First-principles data

1. amorphous InGaZnO4 with a low mass density of 5.24 g cm⁻³, In atom (bonded to 5 O and 1 H; to 6 O without the defect; 1.86 Å from the defect) at interstitial H (charge -1; as H on metal; nearest metals Zn at 1.8 Å, In at 1.9 Å, In at 2.8 Å, Ga at 2.8 Å and In at 3.1 Å): HSE06 on r2SCAN geometries (remark: such values missed their lab check, which had only other elements; a learned potential made the glass; usually not the lowest form at this charge) quadrupole coupling constant C_Q of ¹¹⁵In -283 MHz